Relaxed structures from a DFT study of randomly placed Al atoms on Zr sites in Zr4Al3 (P6/mmm); 6.2 per 100 lattice sites, or 11% of the Zr sites

They can include metastable forms, forms that only their symmetry keeps from distorting, and reference structures, such as a clean host or a free molecule. Many lattices were held, and may come from another functional. Learned potentials proposed many of the starting structures, and made any amorphous part.

A periodic cell (103 Al and 107 Zr atoms), relaxed in PBEsol with the lattice free:
210
Lattice="-13.3404 4.6311 -0.0128 2.6473 4.6154 -16.0702 -8.0162 -13.9137 -5.3887" pbc="T T T"
Zr -5.385 -9.284 -20.082
Zr -7.996 -4.654 -20.064
Zr -13.374 -4.663 -20.045
Zr -8.011 -7.74 -18.786
Zr -16.062 -6.219 -18.818
Zr -10.665 -6.204 -18.775
Zr -5.379 -6.202 -18.8
Zr -16.071 -3.116 -18.762
Zr -10.664 -3.103 -18.777
Al -5.35 -3.126 -18.786
Zr -8.012 -1.563 -18.776
Zr -13.374 -1.544 -18.796
Zr -13.358 1.531 -18.747
Zr -5.408 -9.31 -17.499
Zr -13.367 -4.66 -17.485
Zr -7.991 -4.649 -17.488
Zr -2.729 -4.637 -17.476
Zr -10.684 -0.024 -17.479
Zr -5.34 -0.046 -17.528
Zr -0.038 -0.009 -17.462
Al -14.719 -6.978 -16.152
Al -16.048 -4.678 -16.165
Al -14.704 -2.335 -16.152
Al -12.007 6.944 -16.16
Al -12.025 -6.978 -16.149
Al -9.362 -6.975 -16.099
Al -6.697 -6.979 -16.09
Al -4.049 -6.97 -16.146
Al -10.698 -4.662 -16.093
Al -12.038 -2.342 -16.092
Al -9.357 -2.34 -16.089
Al -1.361 -2.335 -16.067
Al -13.371 -0.025 -16.083
Al -8.016 -0.023 -16.1
Al -2.693 -0.014 -16.103
Al -12.028 2.3 -16.082
Al -9.352 2.3 -16.084
Al -6.678 2.299 -16.108
Al -4.014 2.302 -16.089
Al -1.363 2.31 -16.114
Al -10.686 4.626 -16.095
Al -5.339 4.629 -16.065
Al -0.012 4.647 -16.134
Al -9.347 6.95 -16.105
Al -6.666 6.963 -16.097
Al -8.032 -9.281 -16.027
Al -5.359 -4.672 -16.02
Al -6.695 -2.331 -16.043
Al -4.013 -2.334 -16.044
Zr -5.344 -0.007 -14.778
Zr -10.726 -9.273 -14.704
Zr -13.41 -4.676 -14.723
Zr -8.028 -4.663 -14.69
Zr -18.672 -4.649 -14.712
Zr -16.037 -0.053 -14.691
Zr -10.699 -0.034 -14.67
Zr -0.024 0.03 -14.686
Zr -8.013 4.62 -14.686
Zr -2.643 4.607 -14.635
Al -13.403 -7.766 -13.457
Zr -8.034 -10.846 -13.422
Zr -8.051 -7.739 -13.407
Zr -16.049 -6.205 -13.425
Zr -10.736 -6.2 -13.433
Zr -5.351 -6.22 -13.386
Al -16.042 -3.137 -13.433
Zr -10.711 -3.115 -13.412
Zr -5.355 -3.08 -13.412
Zr -13.383 -1.588 -13.414
Zr -8.027 -1.545 -13.395
Zr -2.699 -1.543 -13.399
Zr -13.373 1.517 -13.407
Zr -7.993 1.512 -13.394
Zr -2.709 1.516 -13.386
Zr -5.343 3.021 -13.4
Zr -10.685 3.076 -13.411
Al -0.025 3.085 -13.389
Zr -5.335 6.145 -13.37
Zr -10.698 6.168 -13.427
Zr -13.399 -4.657 -12.171
Al -5.343 -0.008 -12.156
Zr -10.7 -9.26 -12.128
Zr -8.035 -4.65 -12.114
Zr -18.666 -4.643 -12.134
Zr -16.037 -0.045 -12.105
Zr -10.686 -0.032 -12.11
Zr -0.052 0.024 -12.147
Zr -8.028 4.604 -12.117
Zr -2.656 4.568 -12.087
Al -13.393 -9.309 -10.773
Al -17.377 -6.981 -10.837
Al -14.711 -7 -10.838
Al -6.707 -6.983 -10.782
Al -5.362 -4.652 -10.848
Al -5.353 4.589 -10.76
Al -9.374 -11.58 -10.716
Al -8.027 -9.28 -10.722
Al -20.016 -6.956 -10.727
Al -12.054 -6.97 -10.741
Al -9.378 -6.971 -10.711
Al -4.027 -6.974 -10.693
Al -16.022 -4.687 -10.739
Al -10.725 -4.671 -10.726
Al -14.684 -2.363 -10.656
Al -12.049 -2.369 -10.72
Al -9.357 -2.355 -10.712
Al -6.688 -2.34 -10.744
Al -4.017 -2.347 -10.731
Al -1.368 -2.343 -10.717
Al -13.383 -0.037 -10.717
Al -8.021 -0.032 -10.684
Al -2.68 -0.028 -10.682
Al -12.035 2.291 -10.745
Al -9.351 2.292 -10.709
Al -6.682 2.295 -10.688
Al -4.018 2.287 -10.675
Al -1.368 2.288 -10.652
Al -10.689 4.618 -10.745
Al -12.017 6.932 -10.683
Al -9.36 6.937 -10.722
Al -16.114 -9.489 -9.379
Zr -10.771 -9.27 -9.354
Zr -13.437 -4.783 -9.388
Zr -18.659 -4.663 -9.355
Zr -5.342 -0.044 -9.361
Zr -13.342 4.604 -9.427
Zr -7.981 -4.683 -9.343
Zr -2.758 -4.686 -9.305
Zr -10.714 -0.038 -9.319
Zr -8.013 4.648 -9.328
Zr -13.412 -10.802 -8.087
Zr -8.024 -10.834 -8.113
Zr -18.606 -7.732 -8.121
Al -5.321 -6.26 -8.05
Al -16.024 -6.161 -8.08
Zr -16.009 -3.148 -8.058
Zr -10.675 -3.127 -8.054
Zr -8.002 1.522 -8.051
Al -13.323 -7.745 -8.039
Zr -7.989 -7.713 -8.047
Zr -10.744 -6.169 -8.047
Al -5.338 -3.055 -8.044
Zr -13.385 -1.581 -8.031
Zr -7.98 -1.585 -8.049
Zr -2.695 -1.569 -8.029
Zr -13.391 1.542 -8.041
Zr -2.678 1.512 -8.018
Zr -5.35 3.039 -8.049
Zr -10.708 3.088 -8.048
Zr -10.711 6.146 -8.04
Zr -15.935 -9.157 -6.766
Zr -10.708 -9.231 -6.784
Zr -7.969 -4.657 -6.78
Zr -18.615 -4.644 -6.789
Al -13.284 -4.472 -6.771
Zr -10.709 -0.031 -6.77
Al -0.055 -0.036 -6.805
Zr -2.731 -4.67 -6.749
Zr -5.312 -0.041 -6.741
Zr -7.998 4.661 -6.743
Al -8.007 -9.288 -5.485
Al -14.678 -11.566 -5.383
Al -12.015 -11.577 -5.398
Al -9.343 -11.582 -5.426
Al -18.661 -9.259 -5.423
Al -20.008 -6.954 -5.441
Al -6.665 -6.964 -5.408
Al -9.362 -6.947 -5.446
Al -10.663 -4.64 -5.361
Al -9.322 -2.336 -5.388
Al -6.668 -2.331 -5.367
Al -4.002 -2.325 -5.351
Al -13.36 -0.008 -5.373
Al -7.992 -0.015 -5.427
Al -2.674 -0.005 -5.365
Al -12.007 2.3 -5.354
Al -9.338 2.297 -5.431
Al -6.67 2.298 -5.44
Al -4.028 2.325 -5.395
Al -10.676 4.625 -5.383
Al -13.345 -9.256 -5.348
Al -17.335 -6.95 -5.349
Al -14.665 -6.935 -5.259
Al -11.997 -6.935 -5.325
Al -16.003 -4.624 -5.314
Al -5.339 -4.639 -5.273
Al -17.333 -2.349 -5.338
Al -14.685 -2.323 -5.347
Al -11.999 -2.315 -5.348
Al -1.357 -2.333 -5.332
Zr -5.387 -9.263 -3.993
Zr -7.99 -4.664 -4.009
Zr -13.332 -4.644 -4.011
Zr -2.705 -4.635 -3.971
Zr -10.611 0.006 -3.991
Zr -13.339 4.634 -4.035
Al -5.327 0.058 -3.942
Zr -5.344 -6.198 -2.709
Zr -10.659 -3.103 -2.713
Zr -5.338 -3.055 -2.722
Zr -13.337 -1.55 -2.701
Zr -7.982 -1.523 -2.699
Zr -2.671 -1.521 -2.674
Zr -13.322 1.554 -2.732
Zr -7.965 1.564 -2.707
Zr -2.716 1.561 -2.723
Zr -10.641 3.112 -2.718
Zr -10.652 0.017 -1.423
Zr -13.319 4.653 -1.447
Zr -5.339 0.029 -1.318

A periodic cell (103 Al and 107 Zr atoms), relaxed in PBEsol with the lattice free:
210
Lattice="13.3694 -4.6228 5.356 8.0265 13.884 0.0012 -2.6751 4.6291 16.0767" pbc="T T T"
Al 4.013 6.95 0.014
Zr 2.645 4.557 1.379
Zr 5.383 9.306 1.398
Al 8.163 13.845 1.369
Al 2.758 1.537 2.685
Zr 8.032 1.497 2.697
Zr 5.371 3.065 2.654
Zr 5.375 6.211 2.686
Zr 10.715 6.248 2.702
Zr 8.082 7.789 2.702
Zr 13.355 10.721 2.696
Zr 7.994 10.918 2.692
Zr 10.686 12.311 2.712
Zr 2.676 4.559 3.899
Zr 5.338 -0.051 3.954
Zr 10.689 -0.078 3.967
Zr 8.037 4.638 3.967
Zr 13.391 4.716 3.975
Al 15.953 9.242 3.982
Zr 5.343 9.297 3.961
Al 10.493 9.413 4.001
Zr 7.931 13.924 3.998
Al 12.055 -2.328 5.341
Al 13.372 -0.028 5.343
Al 6.691 2.297 5.344
Al 12.043 2.307 5.345
Al 5.351 4.623 5.323
Al 10.715 4.653 5.346
Al 4.016 6.939 5.329
Al 6.701 6.963 5.342
Al 9.382 6.985 5.344
Al 18.737 9.282 5.284
Al 12.026 11.538 5.339
Al 9.374 -2.319 5.431
Al 8.029 -0.034 5.351
Al 1.319 2.29 5.388
Al 4.025 2.302 5.371
Al 9.373 2.296 5.35
Al 14.711 2.313 5.354
Al 16.052 4.65 5.375
Al 12.052 6.967 5.389
Al 14.73 6.965 5.447
Al 17.395 6.964 5.361
Al 8.006 9.297 5.353
Al 13.417 9.26 5.439
Al 14.719 11.539 5.384
Al 6.695 11.595 5.416
Al 9.329 11.618 5.368
Al 10.679 13.854 5.39
Zr 2.668 4.618 6.618
Zr 5.337 -0.012 6.748
Zr 8.026 4.636 6.747
Al 10.753 9.244 6.731
Zr 16.176 9.264 6.726
Zr 10.735 -0.063 6.761
Zr 13.376 4.633 6.767
Zr 5.356 9.265 6.751
Zr 8.023 13.896 6.801
Zr 13.368 -1.684 8.008
Zr 8.017 1.547 8.015
Zr 13.364 1.498 8.018
Zr 2.677 1.552 8.01
Zr 5.328 3.104 8.036
Zr 10.702 3.076 8.021
Zr 16.045 3.089 8.029
Zr 5.349 6.167 8.012
Zr 10.694 6.212 8.028
Zr 16.066 6.215 8.045
Zr 8.052 7.735 8.022
Zr 13.374 7.736 8.001
Zr 8.066 10.774 8.047
Zr 13.367 10.784 8.025
Zr 10.707 12.293 8.036
Zr 8.015 -1.563 8.061
Zr 0.02 3.104 8.069
Zr 2.679 7.682 8.054
Al 18.664 7.709 8.083
Al 18.662 10.872 8.126
Zr 5.354 12.341 8.06
Al 2.683 4.609 9.212
Zr 5.339 0.016 9.325
Zr 10.707 -0.027 9.324
Zr 7.99 4.636 9.321
Zr 13.384 4.637 9.315
Zr 5.342 9.237 9.331
Zr 16.117 9.261 9.325
Zr 10.704 9.26 9.384
Zr 8.038 13.913 9.361
Al 8.018 0.017 10.657
Al 13.369 -0.021 10.674
Al 1.343 2.334 10.739
Al 4.007 2.326 10.729
Al 6.676 2.323 10.722
Al 9.355 2.312 10.7
Al 12.033 2.302 10.703
Al 14.712 2.303 10.682
Al -0.013 4.642 10.745
Al 5.341 4.64 10.737
Al 10.695 4.629 10.695
Al 16.05 4.635 10.714
Al 1.327 6.95 10.681
Al 6.671 6.943 10.732
Al 9.357 6.947 10.728
Al 12.039 6.949 10.722
Al 4.013 6.95 10.68
Al 14.722 6.959 10.709
Al 2.673 9.271 10.685
Al 8.019 9.25 10.734
Al 13.387 9.259 10.717
Al 4.005 11.576 10.726
Al 6.678 11.562 10.726
Al 9.366 11.566 10.736
Al 12.041 11.565 10.725
Al 14.705 11.559 10.654
Al 17.384 11.571 10.716
Al 5.344 13.893 10.731
Al 10.708 13.894 10.717
Al 6.69 16.216 10.741
Al 12.037 -2.313 10.789
Al 17.372 6.954 10.776
Al 18.72 9.272 10.863
Zr 2.669 4.692 11.993
Zr 10.673 -0.016 12.104
Zr 8.011 4.625 12.124
Zr 13.381 4.625 12.105
Zr 5.316 9.248 12.139
Zr 10.709 9.26 12.149
Zr 16.053 9.294 12.124
Zr 8.018 13.88 12.116
Zr 13.406 13.862 12.1
Al 2.67 7.801 13.346
Zr 8.015 1.543 13.404
Zr 13.374 1.525 13.378
Zr 0.03 3.125 13.37
Zr 5.292 3.131 13.375
Zr 10.695 3.078 13.372
Zr 0.06 6.163 13.42
Zr 5.255 6.165 13.412
Zr 10.689 6.168 13.399
Zr 16.037 6.181 13.407
Zr 7.981 7.696 13.411
Zr 13.375 7.724 13.394
Zr 2.666 10.82 13.407
Zr 7.99 10.777 13.394
Zr 13.389 10.799 13.385
Zr 18.724 10.824 13.425
Zr 5.322 12.34 13.408
Zr 10.712 12.347 13.398
Al 16.058 12.347 13.391
Zr 5.355 15.453 13.407
Zr 10.707 15.455 13.36
Al 2.65 4.481 14.636
Zr 13.384 13.89 14.648
Zr 10.689 -0.005 14.688
Zr 7.964 4.616 14.685
Zr 13.37 4.61 14.684
Zr 5.285 9.215 14.713
Zr 10.697 9.264 14.69
Zr 16.042 9.312 14.704
Zr 8.044 13.906 14.663
Al 6.65 2.312 16.019
Al 9.37 2.323 16.012
Al 0.01 4.611 16.013
Al 9.344 11.575 16.011
Al 12.049 11.578 16.012
Al 10.706 13.893 16.014
Al 8.012 0.014 16.072
Al 4 2.29 16.11
Al 12.037 2.315 16.074
Al 5.321 4.608 16.135
Al 10.696 4.63 16.068
Al 1.351 6.921 16.118
Al 6.666 6.93 16.098
Al 9.346 6.943 16.091
Al 12.029 6.95 16.082
Al 14.703 6.958 16.074
Al 2.675 9.274 16.145
Al 8.007 9.261 16.094
Al 13.37 9.271 16.086
Al 4.011 11.59 16.089
Al 6.684 11.586 16.074
Al 14.695 11.575 16.118
Al 5.364 13.915 16.085
Al 6.701 16.204 16.051
Al 9.353 16.171 16.119
Al 4.019 6.931 16.184
Al 17.391 11.58 16.152
Zr 2.629 4.603 17.43
Zr 8.048 13.878 17.438
Zr 13.368 13.858 17.411
Zr 10.677 0.027 17.472
Zr 8.027 4.579 17.47
Zr 13.385 4.631 17.478
Zr 5.361 9.286 17.503
Zr 10.694 9.305 17.472
Zr 16.027 9.281 17.49
Al 8.124 1.586 18.681
Zr 10.745 3.085 18.722
Al 10.697 12.297 18.674
Zr 15.995 12.39 18.747
Zr 5.33 2.983 18.753
Zr 10.71 6.172 18.754
Zr 8.031 7.726 18.768
Zr 13.378 7.741 18.764
Zr 13.346 10.871 18.772
Zr 16.02 9.304 20.043
Zr 10.673 0.04 20.073
Zr 13.429 4.597 20.052
Al 12.037 2.303 21.343
Al 17.39 11.597 21.349

A periodic cell (103 Al and 107 Zr atoms), relaxed in PBEsol with the lattice free:
210
Lattice="13.3621 -4.6181 5.3626 8.0173 13.8505 -0.0033 -5.3486 -0.0017 16.0956" pbc="T T T"
Al 1.327 2.296 0.021
Al 4.01 6.943 0.053
Al 6.694 11.545 0.062
Zr 2.659 4.596 1.334
Zr -0.002 -0.016 1.397
Zr 5.363 9.268 1.434
Zr 2.664 1.518 2.627
Zr 8.008 1.534 2.692
Zr 5.335 3.061 2.672
Zr 5.351 6.145 2.689
Zr 10.7 6.164 2.693
Zr 8.026 7.704 2.696
Zr 13.396 10.732 2.667
Zr 8.027 10.785 2.694
Al 10.707 12.301 2.651
Zr 2.642 4.58 3.894
Zr 10.708 9.278 3.942
Zr 0.032 -0.028 3.976
Zr 5.301 -0.035 3.959
Zr 10.706 -0.038 3.965
Zr 8.008 4.614 4.023
Zr 13.409 4.614 3.979
Zr 16.055 9.18 3.989
Zr 5.341 9.269 3.986
Al 6.688 -2.312 5.294
Al 9.328 -2.308 5.315
Al 12.04 -2.308 5.325
Al 1.335 2.29 5.286
Al 6.65 2.282 5.339
Al 9.342 2.289 5.328
Al 5.308 4.599 5.332
Al 10.691 4.621 5.327
Al 6.675 6.928 5.342
Al 9.364 6.951 5.329
Al 13.374 9.23 5.317
Al 12.024 11.541 5.26
Al 2.658 0.011 5.393
Al 7.99 -0.014 5.36
Al 13.345 -0.011 5.394
Al 3.986 2.291 5.354
Al 12.015 2.302 5.365
Al 14.695 2.314 5.404
Al 16.033 4.612 5.438
Al 3.991 6.901 5.36
Al 12.021 6.948 5.357
Al 14.689 6.943 5.426
Al 18.703 9.233 5.375
Al 8.033 9.251 5.368
Al 6.692 11.559 5.387
Al 9.341 11.55 5.386
Al 17.369 6.938 5.5
Zr 2.592 4.563 6.674
Zr 13.325 4.647 6.748
Zr 10.716 9.295 6.735
Zr 5.296 -0.055 6.761
Zr 10.64 -0.03 6.757
Zr 0.011 0.058 6.768
Al 7.99 4.6 6.806
Zr 5.347 9.224 6.767
Zr 16.034 9.279 6.766
Zr 13.342 -1.567 8.029
Zr 7.973 1.525 8.042
Zr 13.33 1.526 8.005
Al 0.029 3.03 8.043
Zr 5.301 3.068 8.049
Zr 10.637 3.057 8.015
Zr 5.352 6.129 8.032
Zr 10.657 6.164 8.022
Zr 16.031 6.162 8.039
Zr 2.638 7.641 8.041
Zr 8.015 7.689 8.016
Al 13.377 10.778 8.025
Al 10.649 -3.038 8.064
Zr 7.977 -1.554 8.056
Al 2.599 -1.479 8.086
Zr 2.662 1.557 8.077
Zr 16.026 3.063 8.056
Zr 18.72 7.739 8.064
Zr 13.359 7.76 8.053
Zr 8.048 10.798 8.063
Zr 5.342 12.331 8.06
Zr 5.27 -0.054 9.336
Zr 13.357 4.626 9.309
Al 2.799 4.654 9.302
Zr 5.333 9.222 9.33
Zr 10.718 9.31 9.318
Zr 16.04 9.259 9.337
Zr 10.659 -0.052 9.363
Zr 0.036 0.068 9.36
Zr 7.988 4.634 9.42
Al 13.347 -0.008 10.612
Al 12.02 6.931 10.578
Al 9.332 -2.299 10.749
Al 12.02 -2.311 10.698
Al -2.672 0.006 10.724
Al 7.988 -0.009 10.676
Al 6.671 2.299 10.725
Al 9.339 2.305 10.678
Al 12.008 2.29 10.674
Al 14.673 2.287 10.713
Al 10.684 4.598 10.657
Al 16.018 4.611 10.743
Al 6.682 6.926 10.738
Al 9.352 6.935 10.664
Al 14.701 6.923 10.673
Al 17.367 6.938 10.741
Al 2.642 9.239 10.721
Al 8.035 9.237 10.709
Al 13.362 9.237 10.723
Al 3.996 11.541 10.72
Al 6.685 11.548 10.721
Al 6.693 -2.302 10.775
Al 2.666 0.018 10.8
Al -1.332 2.311 10.772
Al 1.35 2.315 10.816
Al 4.005 2.304 10.768
Al 0.008 4.635 10.8
Al 5.355 4.615 10.774
Al 1.314 6.947 10.756
Al 4 6.932 10.751
Al 18.711 9.23 10.774
Al 9.351 11.541 10.777
Al 4.005 -2.314 10.861
Zr -0.011 -0.005 12.144
Zr 5.371 -0.025 12.128
Al 10.564 0.097 12.126
Zr 2.658 4.626 12.086
Zr 8.074 4.604 12.146
Zr 13.309 4.636 12.09
Zr 5.35 9.245 12.121
Zr 10.726 9.16 12.099
Zr 16.041 9.252 12.107
Zr 10.703 -3.043 13.375
Zr 2.681 -1.563 13.419
Zr 8.054 -1.516 13.429
Zr 8.035 1.54 13.407
Zr 13.351 1.484 13.387
Zr -2.689 1.564 13.42
Zr 2.676 1.557 13.447
Zr 10.719 3.04 13.374
Zr -0.014 3.104 13.408
Zr 5.36 3.083 13.414
Al 10.654 6.116 13.381
Zr 16.005 6.141 13.39
Zr -0.034 6.186 13.439
Zr 5.342 6.154 13.411
Zr 2.637 7.707 13.408
Zr 8.048 7.68 13.388
Al 13.394 7.701 13.357
Zr 8.042 10.728 13.409
Zr 13.378 10.738 13.396
Zr 2.632 10.775 13.41
Zr 5.331 12.317 13.431
Zr 0 0.012 14.715
Zr 5.363 -0.021 14.705
Zr 10.787 -0.013 14.732
Zr 2.653 4.624 14.701
Zr 8.055 4.617 14.7
Zr 13.333 4.635 14.68
Zr 5.349 9.22 14.683
Zr 10.734 9.156 14.694
Zr 16.033 9.233 14.688
Al 3.992 11.534 16.044
Al 6.702 11.521 16.035
Al 4.019 -2.345 16.089
Al 6.687 -2.322 16.098
Al 9.367 -2.308 16.085
Al -2.679 0.009 16.055
Al 2.678 -0.016 16.096
Al 8.036 0.001 16.083
Al -1.342 2.297 16.114
Al 1.333 2.312 16.109
Al 4.014 2.311 16.106
Al 6.699 2.309 16.1
Al 9.379 2.302 16.078
Al 12.036 2.314 16.093
Al 0.005 4.621 16.132
Al 5.355 4.617 16.102
Al 10.698 4.596 16.085
Al 1.327 6.933 16.107
Al 4.008 6.924 16.095
Al 6.699 6.92 16.094
Al 9.353 6.916 16.086
Al 12.031 6.916 16.082
Al 14.706 6.918 16.071
Al 2.666 9.242 16.094
Al 8.044 9.209 16.082
Al 13.374 9.23 16.092
Al 9.373 11.504 16.08
Zr 10.676 0.016 17.421
Zr -0.015 -0.045 17.482
Zr 5.359 -0.021 17.497
Zr 2.689 4.616 17.527
Zr 8.063 4.62 17.492
Zr 13.3 4.7 17.51
Zr 10.724 9.165 17.493
Zr 16.017 9.227 17.485
Zr 5.36 9.253 17.464
Zr 2.675 -1.566 18.745
Zr 5.35 -3.109 18.812
Zr 8.043 -1.527 18.781
Zr 8.054 1.532 18.794
Zr 5.369 3.079 18.791
Zr 10.699 3.081 18.82
Al 10.657 6.132 18.817
Zr 8.043 7.684 18.772
Al 13.392 7.706 18.824
Al 10.704 0.034 20.021
Zr 13.318 4.679 20.109
Zr 16.028 9.226 20.076
